Crystal  Case  Method  Remark  Result
amorphous InGaZnO4 of low density (4.75 g/cm³)  In atom (bonded to 5 O; to 6 O without the defect; 2.42 Å from the defect) at an O vacancy (charge +2; the missing O was bonded to 2 In and 1 Zn; nearest metals In at 2.2 Å, Zn at 2.3 Å, In at 2.4 Å, Ga at 3.2 Å and In at 3.5 Å)  LAK on r2SCAN geometries  such values missed their lab check, which had only other elements; a learned potential made the glass; includes a lasting rearrangement of the glass; the sign means little, as η is near 1  ¹¹⁵In C_Q -154 MHz
amorphous In₂O₃  In atom (bonded to 6 O; 3.75 Å from the defect) at interstitial H (charge +1; as a hydroxyl; nearest metals In at 2.6 Å, In at 2.6 Å, In at 2.7 Å, In at 3.1 Å and In at 3.3 Å)  HSE06 on r2SCAN geometries  such values missed their lab check, which had only other elements; a learned potential made the glass  ¹¹⁵In C_Q -249 MHz
a-InGaO (In:Ga = 2:1)  In atom (bonded to 6 O at 2.12 to 2.28 Å) (the lower in coupling of 2 such), no defects, quench #1  LAK on r2SCAN geometries  such values missed their lab check, which had only other elements; a learned potential made the glass; the sign means little, as η is near 1  ¹¹⁵In C_Q -62 MHz
a-InGaO (In:Ga = 1:2)  In atom (with a share of the trapped electrons; neighbours O at 2.13, 2.23, 2.32 and 2.64 Å; nearest metal In at 2.88 Å; 2.04 Å from the defect) at an O vacancy holding one H (charge -1; as H on metal; the missing O was bonded to 4 In; nearest metals In at 2.0 Å, In at 2.1 Å, In at 2.2 Å, In at 2.8 Å and Ga at 3.3 Å)  DFT-r2SCAN  such values missed their lab check, which had only other elements; a learned potential made the glass; metals trap two of the electrons, and in HSE06 such forms are almost never as stable as charge +1; the sign means little, as η is near 1  ¹¹⁵In C_Q 269 MHz; asymmetry η_Q of the quadrupole coupling tensor 0.94
amorphous multicomponent oxide with In, Ga and Zn cations in a mole ratio of 4:2:3  In atom (bonded to 6 O; 3.51 Å from the defect) at an O vacancy holding one H (charge +1; as H on metal; the missing O was bonded to 1 In, 1 Ga and 2 Zn; nearest metals Zn at 1.8 Å, Zn at 2.1 Å, In at 2.5 Å, Ga at 2.9 Å and Zn at 3.4 Å)  LAK on r2SCAN geometries  such values missed their lab check, which had only other elements; a learned potential made the glass  ¹¹⁵In C_Q 166 MHz
amorphous In-Ga-Zn oxide (In:Ga:Zn = 4:1:1)  In atom (bonded to 6 O at 2.09 to 2.32 Å), defect-free, quenched sample 2  LAK on r2SCAN geometries  such values missed their lab check, which had only other elements; a learned potential made the glass; the sign means little, as η is near 1  ¹¹⁵In C_Q 258 MHz
a-InGaO (In:Ga = 3:1)  In atom (bonded to 6 O at 2.11 to 2.21 Å), no defects, quench #2  HSE06 on r2SCAN geometries  such values missed their lab check, which had only other elements; a learned potential made the glass  ¹¹⁵In C_Q 78 MHz
amorphous multicomponent oxide with In, Ga and Zn cations in a mole ratio of 5:1:6  In atom (with a share of the trapped electrons; neighbours O at 2.10, 2.10 and 2.13 Å; nearest metal Ga at 2.59 Å; 1.78 Å from the defect) at an O vacancy (charge 0; the missing O was bonded to 2 In and 1 Ga; nearest metals Ga at 1.5 Å, In at 1.8 Å, Zn at 3.2 Å, In at 3.3 Å and Zn at 3.4 Å)  DFT-r2SCAN  such values missed their lab check, which had only other elements; a learned potential made the glass; includes a lasting rearrangement of the glass  ¹¹⁵In C_Q -246 MHz; asymmetry η_Q of the quadrupole coupling tensor 0.81
amorphous multicomponent oxide with In, Ga and Zn cations in a mole ratio of 10:1:1  In atom (bonded to 4 O and 1 H; to 5 O without the defect; 1.93 Å from the defect) at an O vacancy holding one H (charge +1; as H on metal; the missing O was bonded to 3 In; nearest metals In at 1.9 Å, In at 2.2 Å, In at 2.8 Å, In at 3.3 Å and In at 3.6 Å)  LAK on r2SCAN geometries  such values missed their lab check, which had only other elements; a learned potential made the glass  ¹¹⁵In C_Q 276 MHz
a-InZnO (In:Zn = 1:1)  In atom (bonded to 6 O; 2.34 Å from the defect) at interstitial H (charge +1; as a hydroxyl; nearest metals In at 2.3 Å, Zn at 2.5 Å, In at 2.6 Å, In at 2.6 Å and In at 2.9 Å)  DFT-r2SCAN  such values missed their lab check, which had only other elements; a learned potential made the glass  ¹¹⁵In C_Q -105 MHz; asymmetry η_Q of the quadrupole coupling tensor 0.08
amorphous multicomponent oxide with In, Ga and Zn cations in a mole ratio of 3:1:1  In atom (bonded to 6 O; 3.13 Å from the defect) at an O vacancy holding two H (charge +2; as one H on metal and a hydroxyl; the missing O was bonded to 1 In and 3 Zn; nearest metals In at 2.0 Å, Zn at 2.1 Å, Zn at 2.3 Å, Zn at 2.8 Å and Zn at 3.1 Å)  DFT-r2SCAN  such values missed their lab check, which had only other elements; a learned potential made the glass  ¹¹⁵In C_Q 240 MHz; asymmetry η_Q of the quadrupole coupling tensor 0.58
amorphous In-Zn oxide (In:Zn = 5:1)  In atom (bonded to 5 O at 2.07 to 2.27 Å) (the higher in coupling of 2 such), defect-free, quenched sample 2  HSE06 on r2SCAN geometries  such values missed their lab check, which had only other elements; a learned potential made the glass  ¹¹⁵In C_Q 291 MHz